compound, method, volume added by the dopant [Å³], energy left once the dopant is taken out [eV], "volume change left once the dopant is taken out, in size [Å³]"
"substitutional Se on Si site 2 of plane 3, with 4 Si nearest neighbors, in sample 4 of an amorphous Ni₀.₅₀Si₀.₅₀ contact to Si", r²SCAN, 5.22, 0.00069, 0.32
"Sb_Si at the a-Ti₀.₅₀Si₀.₅₀/Si contact (sample 1, plane 1, site 4, neighbours: 4 Ti, 3 Si)", r²SCAN, 10.3, 0.00072, 0.0072
"B_Si at the a-Ti₀.₅₀Si₀.₅₀/Si contact (sample 5, plane 2, site 1, neighbours: 1 Ti, 4 Si)", r²SCAN, -11.1, 0.0011, 0.47
"aluminum dopant replacing germanium at site 4 of atomic plane 3 (coordinated by 3 Ge and 1 Si) at the interface between Si₀.₅Ge₀.₅ and amorphous Ti₀.₆₂(Si,Ge)0.38, sample 2", r²SCAN, -1.35, 0.0013, 0.24
"substitutional Al on Si site 4 of plane 2, with 4 Si nearest neighbors, in sample 2 of an amorphous Pt₀.₅₀Si₀.₅₀ contact to Si", r²SCAN, -2.77, -0.042, 1.4
"substitutional Sn on Si site 1 of plane 1, with 4 Si nearest neighbors, in sample 1 of an amorphous Pt₀.₅₀Si₀.₅₀ contact to Si", r²SCAN, 7.31, 0.0010, 0.049
"In for Si in the film (site 10, with 5 Ti and 3 Si as neighbours) at a contact of amorphous Ti0.50Si0.50 on Si, wide sample 6", r²SCAN, 4.77, 0.0011, 0.031
"In_Si at the a-Co₀.₅₀Si₀.₅₀/Si contact (sample 1, plane 2, site 4, neighbours: 2 Co, 3 Si)", r²SCAN, 10.6, 0.00024, 0.16
"substitutional S at the Ge site with 4 Ti and 2 Si neighbours (site 3) in the amorphous layer of the a-Ti₀.₃₃(Si,Ge)0.67/Si₀.₅Ge₀.₅ contact (sample 3)", r²SCAN, -1.37, 0.00068, 0.14
"P in a void of the film (site 3, with 3 Ti, 1 Ge and 3 Si as neighbours) at a contact of amorphous Ti0.50(Si,Ge)0.50 on Si0.5Ge0.5, sample 10", r²SCAN, 10.7, -0.0012, 0.45
"S for Si in the film (site 1, with 2 Ti and 4 Si as neighbours) at a contact of amorphous Ti0.50Si0.50 on Si, wide sample 4", r²SCAN, 4.56, -0.020, 2.0
"As for Si in the film (site 22, with 5 Ti and 2 Si as neighbours) at a contact of amorphous Ti0.50Si0.50 on Si, wide sample 6", r²SCAN, 1.39, 0.00041, 0.099